First-principles data

When K2NiF2Br2 (space group C2/m) is calculated with PBEsol, the volume is 21.6 Å³ per atom.
When NiBa₃O₄ (space group R3̄c) (uniaxially strained by -2.4% along [112̄0]) is calculated with PBEsol, the volume is 17.7 Å³ per atom.